KScCdF6 [P312] was studied in r²SCANh, where its calculated energy band gap equals 7.03 eV.
hexagonal Ni$_2$Si$_3$ [P6$_3$/mmc, hexagonal] was studied in HSE06 (remark: without LO-TO splitting), where its highest Γ-point phonon frequency equals 387 cm^-1.
Within HISS, hexagonal HfAl$_2$ [P6/mmm, hexagonal] is found to have an average volume per atom of 17.4 A^3/atom.
tetragonal BaSrTe$_2$ [P4/mmm, tetragonal] (-2% [001] uniaxial strain) was studied in r²SCAN, where its average strain perpendicular to the loading direction equals 0.240 %.
Within HSE06, trigonal lithium hexafluorotitanate (Li$_2$TiF$_6$) [P-31m, trigonal] (shear strain of +2.25% between the [0001] and [1-100] directions) is found to have a calculated smallest valence-to-conduction band gap at the same k-point of 6.975 eV.
Within r²SCAN, KSrRhH6 [F-43m] (+3% biaxial strain in the (110) plane, other dimensions held) is found to have a strain energy E$_s$ of 5.773 meV/atom and a mean in-plane normal stress in the tension-positive convention of 2.241 GPa.
Within GGA-PBEsol, rhombohedral RbSr$_2$O$_6$At [R-3, rhombohedral] is found to have a Θ$_D$ (elastic) of 281.3 K.
Within GGA-PBEsol, cubic CsKGeCl$_6$ [F-43m, cubic] is found to have an E$_{form}$ of -1.48 eV/atom.
Within rev-vdW-DF2, tetragonal PdCuZn$_2$ [P4/mmm, tetragonal] is found to have a calculated energy band gap of 0.00 eV.
Within DD-r²SCANH, rhombohedral Pb$_4$CdSTe$_4$ [R-3m, rhombohedral] ((0001)-plane biaxial strain: -1.6%) is found to have a calculated smallest valence-to-conduction band gap at the same k-point of 1.212 eV.
Within r²SCAN+rVV10, trigonal Li$_2$Al$_2$SeTe$_3$ [P3m1, trigonal] is found to have an average volume per atom of 27.9 A^3/atom.
Lu6Pb3O2 [I4/mmm] was studied in LDA (remark: without LO-TO splitting), where its highest Γ-point phonon frequency equals 394 cm^-1.
titanium dioxide(B) [C2/m, monoclinic] (+0.5% [001] uniaxial strain) was studied in HISS, where its calculated energy band gap equals 5.13 eV. As measured, TiO2 (TiO2 (B), C2/m) has a band gap of 3.0 eV (n-type).
rhombohedral SrMgNiGa [R3m, rhombohedral] was studied in GGA-PBEsol, where its lowest zone-center optical phonon frequency (negative if imaginary) equals 87.73 cm^-1, its phonon-induced electrical resistivity parallel to the basal plane at 300 K equals 15.17 μΩ-cm, its c-axis ρ$_e$-ph at 300 K equals 71.14 μΩ-cm, its total EPC strength λ equals 0.355 and its mean free path of electrons at 300 K equals 7.470 nm.
Within GGA-PBEsol, orthorhombic ScV$_5$ [Cmmm, orthorhombic] is found to have a bulk elastic modulus of 142 GPa.
trigonal BaLuO$_6$I [P312, trigonal] was studied in HSE06, where its lattice parameter along the a axis equals 5.552 Å, its cell length c equals 5.580 Å, its D$_{calc}$ equals 5.966 g cm⁻³, its ⟨d$_{NN}$⟩ equals 2.009 Å, its minimum first-shell coordination distance d$_{min}$ of O equals 1.877 Å and its maximum first-shell O–neighbour separation r$_{max}$ equals 1.877 Å.